DFT results

RbKF2 (Fm-3m); PET-MAD-S 1.6 (machine-learned potential); mean atomic volume 17.8 Å3/atom
monoclinic CaV2O6 (C2/m); rSCAN; calculated band-gap energy 3.07 eV
Pt2NiGa (P4/mmm), +6.75% shear strain between [001] and [100]; MACE-MPA-0 (machine-learned potential); wavenumber of the lowest-lying optical phonon at the Brillouin zone centre (negative if imaginary) 76.34 1/cm
BaVNiP2 (I-4m2), -0.8% biaxial strain in the (110) plane; GGA-PBEsol; out-of-plane strain normal to (110) 0.458 %
rhombohedral In3Al2P2Sb3 (R3m), at the lattice parameters of Ga3Al2P2Sb3; r²SCAN (remark: without LO-TO splitting); highest-frequency Γ mode without LO–TO splitting 460 1/cm
orthorhombic Ti4Co3Cu (Pmmm), +1.5% [100]/[010] shear strain; MVS; mean density of states in a window of roughly ±0.2 eV centred on EF 0.672 states/eV per atom; DOS spin polarization near EF 56.27 %; largest atomic spin magnetic moment 1.407 Bohr magnetons
trigonal SrAu2AgAl2 (P-3m1); HSE (remark: doubtful: it includes the strain energy of another functional's geometry); E_f -0.52 eV per atom
hexagonal ScPtGa (P6_3/mmc); HISS+SOC; calculated band-gap energy 0.00 eV
orthorhombic LuBO3 (Pmmn); PET-OMAD-S (machine-learned potential); wavenumber of the lowest-lying optical phonon at the Brillouin zone centre (negative if imaginary) 58.82 1/cm
beta-SnTe; LDA (remark: doubtful; without LO-TO splitting); highest-frequency Γ mode without LO–TO splitting 17 1/cm; vs measured: zone-centre TO phonon 25.8 cm⁻¹ (rock salt, 4 K)
tetragonal MnCo2AuN (P4/mmm), at the lattice parameters of MnCo2CuN; HSE; net spin moment 1.48 μ_B/atom
rhombohedral Ga7P2As2Sb3 (R3m), at the lattice parameters of In7P2As2Sb3; GGA-PBEsol; wavenumber of the lowest-lying optical phonon at the Brillouin zone centre (negative if imaginary) 28.55 1/cm
SrTe (R3m); PET-MAD-S 1.6 (machine-learned potential); mean atomic volume 37.9 Å3/atom
rock-salt BaO; GGA-PBEsol; K0 78 GPa; vs measured: bulk modulus 72 GPa (adiabatic)
tetragonal Mg2YSi2 (P4/mmm); GGA-PBEsol; elastic constant C33 176.2 GPa; elastic constant C44 34.29 GPa; Hill-averaged Poisson ratio 0.253; aggregate compressional wave velocity VP 6.374 km s⁻¹; shear sound speed (polycrystalline) 3.667 km s⁻¹; Debye temperature ΘD from the average sound velocity 448.8 K
tetragonal Ti2As (I4/mmm); GGA-PBEsol (remark: without LO-TO splitting); highest-frequency Γ mode without LO–TO splitting 383 1/cm